DFT results

Q: What does PBE give for Ga-I (010) (3.9 Å film)?
A: The average nearest-neighbor distance ⟨dNN⟩ is 2.700 Å, the film thickness t from the outermost nuclear positions is 1.412 Å and the minimum distance between any two atoms is 2.700 Å.

Q: What does PBEsol give for orthorhombic Ga1 In1 P2 (100) (Pmn21, orthorhombic) (6.0 Å film)?
A: The average nearest-neighbor distance ⟨dNN⟩ is 2.378 Å, the film thickness t from the outermost nuclear positions is 4.547 Å and the minimum distance between any two atoms is 2.302 Å.

Q: What does PBE give for the (10-10) surface of TiVC2 (R-3m) (3.5 Å film)?
A: The average nearest-neighbor distance ⟨dNN⟩ is 1.982 Å, the film thickness t from the outermost nuclear positions is 2.262 Å and the minimum distance between any two atoms is 1.936 Å.

Q: What does LDA give for monoclinic In1 N2 Sc1 (010) (C2/m, monoclinic) (6.4 Å film)?
A: The average nearest-neighbor distance ⟨dNN⟩ is 2.107 Å, the film thickness t from the outermost nuclear positions is 4.886 Å and the minimum distance between any two atoms is 2.020 Å.

Task: estimate the PBE+D3(BJ) result for a two-dimensional crystal of 4H-SnS2 (2 layers).
Answer: average nearest-neighbor distance ⟨dNN⟩ 2.580 Å, height difference Δz between the highest and lowest atoms 8.820 Å and mean interlayer distance 5.857 Å

Q: What does PBE give for orthorhombic Au1 Cu1 Sn8 (010) (C222, orthorhombic) (5.9 Å film)?
A: The average nearest-neighbor distance ⟨dNN⟩ is 2.768 Å, the film thickness t from the outermost nuclear positions is 2.753 Å and the minimum distance between any two atoms is 2.750 Å.

Task: estimate the PBEsol result for rutile-type RuO2 (100) (11.2 Å film).
Answer: average nearest-neighbor distance ⟨dNN⟩ 1.913 Å, film thickness t from the outermost nuclear positions 10.85 Å and minimum distance between any two atoms 1.880 Å

Q: What does PBEsol give for cubic La1 O1 (110) (Fm-3m, cubic) (9.0 Å film)?
A: The average nearest-neighbor distance ⟨dNN⟩ is 2.457 Å, the film thickness t from the outermost nuclear positions is 7.176 Å and the minimum distance between any two atoms is 2.381 Å.

Task: estimate the PBE result for monoclinic Co1 Fe3 Ni2 (010) (C2/m, monoclinic) (3.6 Å film).
Answer: average nearest-neighbor distance ⟨dNN⟩ 2.417 Å, film thickness t from the outermost nuclear positions 1.776 Å and minimum distance between any two atoms 2.403 Å

Task: estimate the PBE result for tetragonal Mg1 O2 Zn1 (110) (P4/mmm, tetragonal) (6.4 Å film).
Answer: average nearest-neighbor distance ⟨dNN⟩ 2.133 Å, film thickness t from the outermost nuclear positions 4.408 Å and minimum distance between any two atoms 2.104 Å

Task: estimate the PBE result for the (100) surface plane of güggenite (MgCu2O3) (8.1 Å film).
Answer: average nearest-neighbor distance ⟨dNN⟩ 1.906 Å, film thickness t from the outermost nuclear positions 6.274 Å and minimum distance between any two atoms 1.833 Å

Task: estimate the PBEsol result for orthorhombic Ge3 Pd5 Pt1 (010) (Amm2, orthorhombic) (5.8 Å film).
Answer: average nearest-neighbor distance ⟨dNN⟩ 2.471 Å, film thickness t from the outermost nuclear positions 4.190 Å and minimum distance between any two atoms 2.453 Å

Q: What does PBE give for the (001) surface plane of stishovite (SiO2) (12.1 Å film)?
A: The average nearest-neighbor distance ⟨dNN⟩ is 1.733 Å, the film thickness t from the outermost nuclear positions is 11.02 Å and the minimum distance between any two atoms is 1.674 Å.

Task: estimate the PBEsol result for the (010) surface of orthorhombic InS (Pnnm) (16.0 Å film).
Answer: average nearest-neighbor distance ⟨dNN⟩ 2.549 Å, film thickness t from the outermost nuclear positions 13.28 Å and minimum distance between any two atoms 2.525 Å

Task: estimate the PBEsol result for rhombohedral Al2 As1 Sb1 (11-20) (R3m, rhombohedral) (10.5 Å film).
Answer: average nearest-neighbor distance ⟨dNN⟩ 2.501 Å, film thickness t from the outermost nuclear positions 9.236 Å and minimum distance between any two atoms 2.428 Å

Task: estimate the PBEsol result for pyrite-type OsSe2 (001) (11.9 Å film).
Answer: average nearest-neighbor distance ⟨dNN⟩ 2.408 Å, film thickness t from the outermost nuclear positions 10.33 Å and minimum distance between any two atoms 2.334 Å

Q: What does PBEsol give for hexagonal O1 Ti1 (10-11) (P-62m, hexagonal) (7.1 Å film)?
A: The average nearest-neighbor distance ⟨dNN⟩ is 1.956 Å, the film thickness t from the outermost nuclear positions is 6.402 Å and the minimum distance between any two atoms is 1.895 Å.

Q: What does LDA give for the (100) surface of lautite (CuAsS) (Pnma) (11.2 Å film)?
A: The average nearest-neighbor distance ⟨dNN⟩ is 2.221 Å, the film thickness t from the outermost nuclear positions is 9.507 Å and the minimum distance between any two atoms is 2.176 Å.

Q: What does PBEsol give for trigonal Al1 As1 In1 P1 (11-20) (P3m1, trigonal) (6.1 Å film)?
A: The average nearest-neighbor distance ⟨dNN⟩ is 2.415 Å, the film thickness t from the outermost nuclear positions is 4.538 Å and the minimum distance between any two atoms is 2.316 Å.

Q: What does r2SCAN give for rhombohedral Cd1 S2 Zn1 (11-20) (R3m, rhombohedral) (7.9 Å film)?
A: The average nearest-neighbor distance ⟨dNN⟩ is 2.339 Å, the film thickness t from the outermost nuclear positions is 6.622 Å and the minimum distance between any two atoms is 2.259 Å.

Task: estimate the PBEsol result for rhombohedral Al1 Ga1 O3 (11-20) (R3c, rhombohedral) (7.3 Å film).
Answer: average nearest-neighbor distance ⟨dNN⟩ 1.846 Å, film thickness t from the outermost nuclear positions 6.850 Å and minimum distance between any two atoms 1.759 Å

Task: estimate the PBEsol result for the (100) surface of Ag2InAlSe4 (I-4) (15.0 Å film).
Answer: average nearest-neighbor distance ⟨dNN⟩ 2.454 Å, film thickness t from the outermost nuclear positions 15.37 Å and minimum distance between any two atoms 2.275 Å

Q: What does PBE give for orthorhombic Ge2 Sc1 V1 (100) (Pmn21, orthorhombic) (5.6 Å film)?
A: The average nearest-neighbor distance ⟨dNN⟩ is 2.571 Å, the film thickness t from the outermost nuclear positions is 4.185 Å and the minimum distance between any two atoms is 2.474 Å.

Task: estimate the r2SCAN+D3(BJ) result for a two-dimensional crystal of monoclinic GeAs (C2/m, monoclinic) (2 layers).
Answer: average nearest-neighbor distance ⟨dNN⟩ 2.442 Å, height difference Δz between the highest and lowest atoms 11.79 Å and mean interlayer distance 6.799 Å